{"formula": "TiSi", "sg": "Pnma, #62", "case": "Zr impurity, rich limits set by the pure elements or spontaneous vacancies, ignoring other compounds", "xc": "r2SCAN", "remark": "this method missed its lab check", "activation energy for Ti-vacancy-mediated diffusion at equilibrium under Ti-rich conditions, referenced to the most stable site [eV]": 6.85, "activation energy for Ti-vacancy-mediated diffusion at equilibrium under Si-rich conditions, referenced to the most stable site [eV]": 5.24}